Task: estimate the HISS result for Mg3SSe2 (Immm).
Answer: calculated electronic band gap 3.4 eV

Q: What does optB88-vdW give for FeIr4Rh3 (C2/m)?
A: The calculated electronic band gap is 0.0 eV.

Q: What does HSE06 hybrid DFT give for Nb3AgHg (Fmm2)?
A: The calculated electronic band gap is 0.0 eV.

Task: estimate the HSE12 result for a (0 1 0) slab of Ba2GaSnAs (P21/m) (d_slab = 6.9 Å).
Answer: calculated electronic band gap 0.3 eV